Computed values

Formula  Case  Functional  Remark  Result
unsupported (010) nanosheet comprising 6 cationic layers of m-HfO2 (P21/c)  with 3 H2O taken up on each face per 26 Å² cell  LDA on r²SCAN+rVV10 geometries  not checked against measurements  ΔE vs. bulk m-phase (P21/c) and free H2O at 0 K -308.3 meV per cation
substrate-free Hf0.5Zr0.5O2 film 8 cation layers thick, cut parallel to the (100) plane of the tetragonal P42/nmc crystal  indexed on a 3.6 × 3.6 × 5.2 Å cell, Hf and Zr in alternate planes, with 4 H2O taken up on each face per 37 Å² cell  PBEsol on r²SCAN+rVV10 geometries  not checked against measurements  ΔE vs. bulk m-phase (P21/c) and free H2O at 0 K -61.0 meV per cation; bulk energy of the parent phase with respect to monoclinic P21/c bulk 106.7 meV per cation
substrate-free ZrO2 film 8 cation layers thick, cut parallel to the (001) plane of the tetragonal P42/nmc crystal  indexed on a 3.6 × 3.6 × 5.2 Å cell, with 2 H2O taken up on each face per 26 Å² cell  PBEsol on r²SCAN+rVV10 geometries  not checked against measurements; it may have no barrier to the lower form; only metastable  ΔE vs. bulk m-phase (P21/c) and free H2O at 0 K 97.9 meV per cation